Calculated properties

| Crystal | Space group | Case | Method | Remark | Result |
|---|---|---|---|---|---|
| Pt₂GeSi | Pmc2₁ | +1.5% biaxial strain in the (001) plane, other dimensions held | DFT-PBEsol | - | density of states within about 0.2 eV of the Fermi level 0.265 states/eV per atom |
| intermetallic Ba₂RuMnBi₄ | I4̄m2 | +0.5% biaxial strain in the (001) plane | DFT-PBE | doubtful | density of states within about 0.2 eV of the Fermi level 1.118 states/eV per atom; energy relative to the unstrained cell 0.245 meV/atom; mean in-plane stress, positive in tension 0.297 GPa |
| Ga₅P₂Bi₃ | Imm2 | -3% biaxial strain in the (100) plane | WC | doubtful: the k-mesh, or the interpolation on it, may be too coarse | density of states within about 0.2 eV of the Fermi level 0.070 states/eV per atom |
| VPtSSe3 | P3m1 | +1.6% biaxial strain in the (0001) plane, other dimensions held | DFT (LDA) | - | density of states within about 0.2 eV of the Fermi level 0.435 states/eV per atom; spin polarisation near the Fermi level 77.13 %; largest spin moment on one atom 1.334 μB |
| PtAuSi2 | P21/m | - | SCAN | - | density of states within about 0.2 eV of the Fermi level 0.288 states/eV per atom |
| CrMoN2 | P-3m1 | - | DFT (r2SCAN) | - | density of states within about 0.2 eV of the Fermi level 0.623 states/eV per atom |
| HfNb₃Si₄ (hafnium niobium silicide) | Pmmm | - | DFT-PBEsol | - | density of states within about 0.2 eV of the Fermi level 0.481 states/eV per atom |
| titanium aluminide | P4/nmm | +3% uniaxial strain along [110] | DFT (LDA) | - | density of states within about 0.2 eV of the Fermi level 0.961 states/eV per atom |